Computed values

rev-vdW-DF2 run on Al(CH3CH(CH2)CH3)3* → Al(CH3CH(CH2)CH3)2* + CH3CH(CH2)CH3* on the mixed Al/Sc-terminated (111) surface of Al3Sc with 6.9 Br/nm² preadsorbed, A = 2.03 nm² finished: length of the breaking Al-C bond in the transition state = 2.33 Å, magnitude of the imaginary vibrational wavenumber at the saddle point, slab kept rigid = 339 1/cm, q_ads(TS), net Bader charge = 0.13 e, zero-point energy contribution to the forward activation barrier = 0.01 eV